Formula & Space group & System & Functional & Result \\
\hline
tantalum niobium vanadium carbide (Ta$_4$NbV$_3$C$_8$) & Pmm2, orthorhombic & substitutional phosphorus on the carbon site (site 4 of 6), sublattice concentration 1/16 & r2SCAN meta-GGA & substitution energy 2.01 eV \\
barium silver germanide (BaAg$_2$Ge$_2$) & I4/mmm, tetragonal & (100) surface, 9.1 Å thick & r2SCAN meta-GGA & γ$_{surf}$ 0.82 J/m^2 \\